Calculated properties

free-standing (001) slab of antipolar orthorhombic (Pbca) Hf₀.₅Zr₀.₅O₂ with 6 cation layers, Miller indices referred to a 10.0 × 5.2 × 5.1 Å cell, alternating Hf and Zr planes, under +3% biaxial strain, clean surfaces
functional: r²SCAN+rVV10
remark: this method missed its lab check
change from the bulk in the spacing between cation layers 1 and 2 (counted from the surface, mean of both faces): 3.1 %
change from the bulk in the spacing between cation layers 2 and 3 (counted from the surface, mean of both faces): 1.1 %
change from the bulk in the spacing between cation layers 3 and 4 (counted from the surface, mean of both faces): 0.4 %